PBEsol gives tetragonal CoRh₂ScB (P4/mmm) a density of states within about 0.2 eV of the Fermi level of 0.442 states/eV per atom, a spin polarisation near the Fermi level of -51.55 % and a largest spin moment on one atom of 0.798 μB.
HSE06 gives MnTiSb2 (P-3m1) (on the lattice of MnHfSb2) a density of states within about 0.2 eV of the Fermi level of 0.324 states/eV per atom, a spin polarisation near the Fermi level of 48.09 %, a shear modulus (Hill average) of 34.30 GPa, a Young's modulus (Hill average) of 82.93 GPa, an elastic constant C11 of 88.40 GPa and an elastic constant C12 of 28.19 GPa.
LDA predicts that WC-type tantalum mononitride (-3.6% biaxial strain in the (10-10) plane, other dimensions held) has a density of states within about 0.2 eV of the Fermi level of 0.056 states/eV per atom, an energy relative to the unstrained cell of 90.42 meV/atom and a mean in-plane stress, positive in tension of -41.89 GPa.
HSE06 predicts that Mn3Co3Ni2 (Immm) (remark: doubtful: the cell isn't fully relaxed) has a density of states within about 0.2 eV of the Fermi level of 0.301 states/eV per atom, a spin polarisation near the Fermi level of -29.12 % and a largest spin moment on one atom of 3.890 μB.